DFT results

r²SCAN gives ZnMoZrHf (P4mm, tetragonal) a Hf 5d partial density of states at the Fermi level per eV per Hf atom of 0.83, a Zr 4d partial density of states at the Fermi level per eV per Zr atom of 0.87, a Mo 4d partial density of states at the Fermi level per eV per Mo atom of 0.95 and a Zn 3d partial density of states at the Fermi level per eV per Zn atom of 0.020.

r²SCAN predicts that GaNi2Tm6 (Immm, orthorhombic) has a Tm 5d partial density of states at the Fermi level per eV per Tm atom of 0.78, a Ni 3d partial density of states at the Fermi level per eV per Ni atom of 0.35, a Ga 4s partial density of states at the Fermi level per eV per Ga atom of 0.027 and a Ga 4p partial density of states at the Fermi level per eV per Ga atom of 0.26.

r²SCAN gives Sr2Ir7In12 (P-6) a Sr 4d partial density of states at the Fermi level per eV per Sr atom of 0.33, an Ir 5d partial density of states at the Fermi level per eV per Ir atom of 0.61, an In 5s partial density of states at the Fermi level per eV per In atom of 0.070 and an In 5p partial density of states at the Fermi level per eV per In atom of 0.35.

r²SCAN predicts that Au3Ag4 (C2/m, monoclinic) has an Ag 4d partial density of states at the Fermi level per eV per Ag atom of 0.038 and an Au 5d partial density of states at the Fermi level per eV per Au atom of 0.066.

r²SCAN predicts that Sr2Rh3AgSb4 (P-4m2) has a Sr 4d partial density of states at the Fermi level per eV per Sr atom of 0.36, a Rh 4d partial density of states at the Fermi level per eV per Rh atom of 0.65, an Ag 4d partial density of states at the Fermi level per eV per Ag atom of 0.092, a Sb 5s partial density of states at the Fermi level per eV per Sb atom of 0.047 and a Sb 5p partial density of states at the Fermi level per eV per Sb atom of 0.42.

r²SCAN predicts that PtNi3La2As4 (P-4m2, tetragonal) has a La 5d partial density of states at the Fermi level per eV per La atom of 0.30, a La 4f partial density of states at the Fermi level per eV per La atom of 0.079, a Ni 3d partial density of states at the Fermi level per eV per Ni atom of 0.51, a Pt 5d partial density of states at the Fermi level per eV per Pt atom of 0.37, an As 4s partial density of states at the Fermi level per eV per As atom of 0.024 and an As 4p partial density of states at the Fermi level per eV per As atom of 0.26.

r²SCAN gives MnCu3Se2S2 (C2, monoclinic) a Cu 3d partial density of states at the Fermi level per eV per Cu atom of 0.46, a Mn 3d partial density of states at the Fermi level per eV per Mn atom of 0.40, a Se 4p partial density of states at the Fermi level per eV per Se atom of 0.63 and a S 3p partial density of states at the Fermi level per eV per S atom of 0.49.

r²SCAN gives Zn3Ba2Si (Fmmm, orthorhombic) a Ba 5d partial density of states at the Fermi level per eV per Ba atom of 0.54, a Zn 3d partial density of states at the Fermi level per eV per Zn atom of 0.004 and a Si 3p partial density of states at the Fermi level per eV per Si atom of 0.27.

r²SCAN predicts that Ga3FeZr3Ge2 (P-62m, hexagonal) has a Zr 4d partial density of states at the Fermi level per eV per Zr atom of 0.98, a Fe 3d partial density of states at the Fermi level per eV per Fe atom of 0.76, a Ga 4s partial density of states at the Fermi level per eV per Ga atom of 0.021, a Ga 4p partial density of states at the Fermi level per eV per Ga atom of 0.17, a Ge 4s partial density of states at the Fermi level per eV per Ge atom of 0.017 and a Ge 4p partial density of states at the Fermi level per eV per Ge atom of 0.10.

r²SCAN gives Sn4InRh3Ba2 (P-4m2, tetragonal) a Ba 5d partial density of states at the Fermi level per eV per Ba atom of 0.59, a Rh 4d partial density of states at the Fermi level per eV per Rh atom of 0.84, an In 5s partial density of states at the Fermi level per eV per In atom of 0.030, an In 5p partial density of states at the Fermi level per eV per In atom of 0.24, a Sn 5s partial density of states at the Fermi level per eV per Sn atom of 0.038 and a Sn 5p partial density of states at the Fermi level per eV per Sn atom of 0.59.

r²SCAN predicts that SnPd2U (Pnma, orthorhombic) has a U 6d partial density of states at the Fermi level per eV per U atom of 0.52, a U 5f partial density of states at the Fermi level per eV per U atom of 1.52, a Pd 4d partial density of states at the Fermi level per eV per Pd atom of 0.24, a Sn 5s partial density of states at the Fermi level per eV per Sn atom of 0.022 and a Sn 5p partial density of states at the Fermi level per eV per Sn atom of 0.37.

r²SCAN gives GaCuPd4 (Cmmm, orthorhombic) a Pd 4d partial density of states at the Fermi level per eV per Pd atom of 0.27, a Cu 3d partial density of states at the Fermi level per eV per Cu atom of 0.15, a Ga 4s partial density of states at the Fermi level per eV per Ga atom of 0.10 and a Ga 4p partial density of states at the Fermi level per eV per Ga atom of 0.23.

r²SCAN predicts that Zr6P5 (C2/m, monoclinic) has a Zr 4d partial density of states at the Fermi level per eV per Zr atom of 0.77 and a P 3p partial density of states at the Fermi level per eV per P atom of 0.073.

r²SCAN predicts that Ca2Ir2Zn3Sn (Cm) has a Ca 3d partial density of states at the Fermi level per eV per Ca atom of 0.36, an Ir 5d partial density of states at the Fermi level per eV per Ir atom of 0.52, a Zn 3d partial density of states at the Fermi level per eV per Zn atom of 0.013, a Sn 5s partial density of states at the Fermi level per eV per Sn atom of 0.060 and a Sn 5p partial density of states at the Fermi level per eV per Sn atom of 0.63.

r²SCAN gives Al4ZnNi2La (Immm, orthorhombic) a La 5d partial density of states at the Fermi level per eV per La atom of 0.46, a La 4f partial density of states at the Fermi level per eV per La atom of 0.078, a Ni 3d partial density of states at the Fermi level per eV per Ni atom of 0.36, a Zn 3d partial density of states at the Fermi level per eV per Zn atom of 0.012 and an Al 3p partial density of states at the Fermi level per eV per Al atom of 0.30.

r²SCAN predicts that LiPd2Au5 (I4/mmm) has a Pd 4d partial density of states at the Fermi level per eV per Pd atom of 0.33 and an Au 5d partial density of states at the Fermi level per eV per Au atom of 0.086.

r²SCAN gives Al13Au9La4 (P-6m2, hexagonal) a La 5d partial density of states at the Fermi level per eV per La atom of 0.72, a La 4f partial density of states at the Fermi level per eV per La atom of 0.10, an Au 5d partial density of states at the Fermi level per eV per Au atom of 0.086 and an Al 3p partial density of states at the Fermi level per eV per Al atom of 0.31.

r²SCAN gives Ni2LaSbP (P4/nmm, tetragonal) a La 5d partial density of states at the Fermi level per eV per La atom of 0.28, a La 4f partial density of states at the Fermi level per eV per La atom of 0.083, a Ni 3d partial density of states at the Fermi level per eV per Ni atom of 0.48, a Sb 5s partial density of states at the Fermi level per eV per Sb atom of 0.019, a Sb 5p partial density of states at the Fermi level per eV per Sb atom of 0.32 and a P 3p partial density of states at the Fermi level per eV per P atom of 0.18.

r²SCAN gives RuPd2O6 (P4_2/mnm, tetragonal) a Pd 4d partial density of states at the Fermi level per eV per Pd atom of 0.49, a Ru 4d partial density of states at the Fermi level per eV per Ru atom of 0.99 and an O 2p partial density of states at the Fermi level per eV per O atom of 0.27.

r²SCAN+rVV10 gives Zr4CTe5 (C2/m) a Zr 4d partial density of states at the Fermi level per eV per Zr atom of 0.76, a C 2p partial density of states at the Fermi level per eV per C atom of 0.056, a Te 5s partial density of states at the Fermi level per eV per Te atom of 0.006 and a Te 5p partial density of states at the Fermi level per eV per Te atom of 0.40.

r²SCAN predicts that GaIrRuSi (F-43m, cubic) has a Ru 4d partial density of states at the Fermi level per eV per Ru atom of 0.21, an Ir 5d partial density of states at the Fermi level per eV per Ir atom of 0.13, a Ga 4s partial density of states at the Fermi level per eV per Ga atom of 0.047, a Ga 4p partial density of states at the Fermi level per eV per Ga atom of 0.031 and a Si 3p partial density of states at the Fermi level per eV per Si atom of 0.027.

r²SCAN predicts that Al7Mn5Hf (Imm2, orthorhombic) has a Hf 5d partial density of states at the Fermi level per eV per Hf atom of 0.57, a Mn 3d partial density of states at the Fermi level per eV per Mn atom of 0.85 and an Al 3p partial density of states at the Fermi level per eV per Al atom of 0.20.

r²SCAN predicts that BaAg4Al4 (P42/nmc) has a Ba 5d partial density of states at the Fermi level per eV per Ba atom of 0.72, an Ag 4d partial density of states at the Fermi level per eV per Ag atom of 0.061 and an Al 3p partial density of states at the Fermi level per eV per Al atom of 0.46.

r²SCAN+rVV10 gives PdMnTe3 (Pm, monoclinic) a Mn 3d partial density of states at the Fermi level per eV per Mn atom of 0.25, a Pd 4d partial density of states at the Fermi level per eV per Pd atom of 0.22, a Te 5s partial density of states at the Fermi level per eV per Te atom of 0.018 and a Te 5p partial density of states at the Fermi level per eV per Te atom of 0.47.

r²SCAN predicts that Pt2RhMo (I-4m2, tetragonal) has a Mo 4d partial density of states at the Fermi level per eV per Mo atom of 1.38, a Rh 4d partial density of states at the Fermi level per eV per Rh atom of 0.86 and a Pt 5d partial density of states at the Fermi level per eV per Pt atom of 0.57.

r²SCAN predicts that PtRhSr2 (Amm2, orthorhombic) has a Sr 4d partial density of states at the Fermi level per eV per Sr atom of 0.27, a Rh 4d partial density of states at the Fermi level per eV per Rh atom of 0.75 and a Pt 5d partial density of states at the Fermi level per eV per Pt atom of 0.37.

r²SCAN gives Ga5Au4Y2 (Fmmm, orthorhombic) an Y 4d partial density of states at the Fermi level per eV per Y atom of 0.45, an Au 5d partial density of states at the Fermi level per eV per Au atom of 0.083, a Ga 4s partial density of states at the Fermi level per eV per Ga atom of 0.085 and a Ga 4p partial density of states at the Fermi level per eV per Ga atom of 0.24.

r²SCAN predicts that AuPtMg2 (P4/mmm, tetragonal) has a Pt 5d partial density of states at the Fermi level per eV per Pt atom of 0.19 and an Au 5d partial density of states at the Fermi level per eV per Au atom of 0.041.

r²SCAN gives FeMn2C (P2_1/c, monoclinic) a Mn 3d partial density of states at the Fermi level per eV per Mn atom of 0.53, a Fe 3d partial density of states at the Fermi level per eV per Fe atom of 0.61 and a C 2p partial density of states at the Fermi level per eV per C atom of 0.13.

r²SCAN predicts that Ga5Ru6Ge (Cmmm, orthorhombic) has a Ru 4d partial density of states at the Fermi level per eV per Ru atom of 1.39, a Ga 4s partial density of states at the Fermi level per eV per Ga atom of 0.028, a Ga 4p partial density of states at the Fermi level per eV per Ga atom of 0.12, a Ge 4s partial density of states at the Fermi level per eV per Ge atom of 0.031 and a Ge 4p partial density of states at the Fermi level per eV per Ge atom of 0.11.

r²SCAN gives Sc3Al5 (Cmcm) a Sc 3d partial density of states at the Fermi level per eV per Sc atom of 0.79 and an Al 3p partial density of states at the Fermi level per eV per Al atom of 0.26.

r²SCAN+rVV10 predicts that KRh2Se4 (P2/m) has a Rh 4d partial density of states at the Fermi level per eV per Rh atom of 1.01 and a Se 4p partial density of states at the Fermi level per eV per Se atom of 0.82.